Computed values

We ran LDA on a (11-20) slab of C1 Sb1 Ti2 [P63/mmc, #194] (8.0 Å film) (remark: doubtful: it includes the strain energy of another functional's geometry) and found that its surface energy is 2.0 J/m².
We ran r²SCAN+SOC on a (110) slab of La2 Sr1 [I4/mmm, #139] (5.3 Å film) and found that its surface energy is 0.6 J/m².
When a (101) slab of In4 Pd1 [P4/nbm, #125] (4.3 Å film) is calculated with LDA (remark: doubtful: it includes the strain energy of another functional's geometry), the surface energy is 0.8 J/m².
We ran HISS on a (0001) slab of Ir2 Pt1 [P-3m1, #164] (20.0 Å film) (remark: doubtful: it includes the strain energy of another functional's geometry) and found that its surface energy is 3.3 J/m².
When a (0001) slab of Co2 Nb1 Ni1 [R-3m, #166] (12.3 Å film) is calculated with SevenNet-l3i5 (machine-learned potential), the surface energy is 1.9 J/m².
When the (110) surface of LaYS3 [P21/m] (10.6 Å film) is calculated with r2SCAN, the surface energy is 0.8 J/m².
We ran HSE06 on a (001) slab of Cu1 P1 Se1 [Pnma, #62] (10.7 Å film) (remark: doubtful: it includes the strain energy of another functional's geometry) and found that its surface energy is 1.1 J/m².
When the (010) surface of Sc2WBiO8 [Cmmm] (6.9 Å film) is calculated with HSE06 (remark: doubtful: it includes the strain energy of another functional's geometry), the surface energy is 0.5 J/m².
We ran PET-OMAD-S (machine-learned potential) on the (110) surface of MgHfZrPd [P4mm] (6.9 Å film) and found that its surface energy is 1.5 J/m².
We ran SCAN on a (11-20) slab of Ir1 Rb1 Te2 [R-3m, #166] (6.2 Å film) (remark: doubtful: it includes the strain energy of another functional's geometry) and found that its surface energy is 0.6 J/m².
We ran HSE06 on a (010) slab of B4 Ru1 U1 [Cmmm, #65] (4.7 Å film) (remark: doubtful: it includes the strain energy of another functional's geometry) and found that its surface energy is 3.1 J/m².
We ran LDA+SOC on a (110) slab of In1 Mg1 Rh1 Zr1 [F-43m, #216] (7.0 Å film) and found that its surface energy is 1.6 J/m².
When the (110) surface of Ti2WAl [P4/mmm] (4.6 Å film) is calculated with r2SCAN, the surface energy is 2.4 J/m².
We ran vdW-DF2 on a (311) slab of γ′-Ni3Al (5.3 Å film) (remark: doubtful: it includes the strain energy of another functional's geometry) and found that its surface energy is 1.7 J/m².
We ran HSE12s on a (010) slab of Ga2 La1 Sr1 [P21/m, #11] (8.7 Å film) (remark: doubtful: it includes the strain energy of another functional's geometry) and found that its surface energy is 0.9 J/m².
We ran MACE-MPA-0 (machine-learned potential) on the (001) surface of α-TeVO4 [P21/c] (18.1 Å film) and found that its surface energy is 0.4 J/m².
We ran SevenNet-l3i5 (machine-learned potential) on a (11-20) slab of Ga1 Mg1 Ni1 Sr1 [R3m, #160] (8.5 Å film) and found that its surface energy is 0.6 J/m².
We ran N12 on the (110) surface of HfZrO4 [I41/amd] (7.1 Å film) (remark: doubtful: it includes the strain energy of another functional's geometry) and found that its surface energy is 1.2 J/m².
We ran LDA on a (100) slab of Mg1 Ni1 Si1 [P4/nmm, #129] (9.6 Å film) (remark: doubtful: it includes the strain energy of another functional's geometry) and found that its surface energy is 1.5 J/m².
When a (001) slab of Nb1 Ta10 [C2/m, #12] (7.1 Å film) is calculated with PBEsol, the surface energy is 3.0 J/m².
When a (100) slab of As1 Ga2 In3 Sb4 [Imm2, #44] (8.9 Å film) is calculated with MACE-MPA-0+D3(BJ) (machine-learned potential), the surface energy is 0.6 J/m².
When a (111) slab of Hf3 Si1 [Pm-3m, #221] (4.9 Å film) is calculated with PBEsol, the surface energy is 1.9 J/m².
When the (110) surface of K3BAs2 [C2/c] (12.6 Å film) is calculated with r2SCAN, the surface energy is 0.3 J/m².
When the (001) surface of Au2Ag3 [Immm] (7.2 Å film) is calculated with PBEsol, the surface energy is 1.2 J/m².